We ran r2SCAN on Co on Re's site at the I2 stacking fault on (0001) in Re (P63/mmc) (remark: not checked against measurements) and found that its segregation energy at the site closest to the fault plane (negative = bound) is 0.120 eV and its segregation energy at the lowest-energy site near the fault (negative = bound) is 0.001 eV.

When the Sn(OH)3–OIn(OH)2(H2O) model cluster of an In-, Ga-, Zn- or Sn-containing oxide (e.g. IGZO, ITO) undergoing Sn–O bond cleavage by OH⁻ in water (explicit solvation by 3 extra waters, 1 molar etchant, hydrolytic mechanism) is calculated with ωB97M-V/C-PCM//B3LYP-D4 (remark: this method missed its lab check; includes the metal's uptake of water; the metal may hold too few waters; forms with a further bridge, which can be much lower, were left out), the relative Gibbs energy of the post-reaction complex (25 °C, separated reactants as zero) is -120.2 kJ mol⁻¹.

We ran RPBE//r2SCAN+rVV10 on the ligand transfer O* + BBr3 → O-BBr2* + Br*, which hands Br to a top Hf atom (originally bonded to 6 O) on HfO2(-111) (monoclinic phase, bare surface) (1.31 nm^2 surface supercell) (remark: not checked against measurements; a higher saddle may lie on the way; the saddle covers only a later part of the step) and found that its E_TS − E_separated reactants is -1.23 eV.

When an O atom (bonded to 2 In and 1 Ga; 2.87 Å from the defect) at an O vacancy holding two H (charge +2; as one H on metal and a hydroxyl; the missing O was bonded to 2 In, 1 Ga and 1 Zn; nearest metals Zn at 1.8 Å, Ga at 1.9 Å, In at 2.8 Å, In at 2.8 Å and In at 3.2 Å) in amorphous In-Ga-Zn-O (In:Ga:Zn = 3:2:1) is calculated with r2SCAN (remark: such values missed their lab check; a learned potential made the glass), the ¹⁷O quadrupole coupling constant (C_Q) is 3.38 MHz and the asymmetry η_Q of the quadrupole coupling tensor is 0.62.